First-principles data

| Formula | Symmetry | Case | Functional | Remark | Result |
|---|---|---|---|---|---|
| CdSnSe2 | P4/mmm | on the lattice of CdHgSe2 | GGA-PBEsol | - | minimum optical phonon frequency ω$_{min}$ at the Γ point (imaginary modes negative) 42.22 1/cm |
| LaPdCuZn | No. 160 | -2.4% biaxial strain parallel to (11$\bar{2}$0) | r²SCAN | without LO-TO splitting | highest optical phonon frequency at Γ 212 1/cm |
| Zr$_4$Ta$_3$TiGe$_4$ | No. 121 | - | HSE | - | minimum optical phonon frequency ω$_{min}$ at the Γ point (imaginary modes negative) 73.06 1/cm |
| sodium aluminum iodide (NaAlI$_4$) | No. 82 | - | PET-OMAD-S+D3(BJ) (machine-learned potential) | without LO-TO splitting | highest optical phonon frequency at Γ 337 1/cm |
| ZrCu2Sn | Fm-3m | - | HSE12 | - | volume 16.5 A^3/atom |
| Cd4SnS5 | I4/mmm | at 0.5 GPa | HSE | - | volume 21.0 A^3/atom |
| Ge$_4$Sn$_2$SeTe$_5$ | No. 156 | - | r²SCAN | - | density 5.963 g/cc; nearest-neighbor distance averaged over all atoms 2.857 angstrom; lattice constant a 4.239 angstrom; average of the 6 shortest interatomic distances from the Ge site 3.047 angstrom |
| HgZnSe2 | Cm | at 4 GPa | MN12-SX | - | calculated E$_{gap}$ 1.01 eV |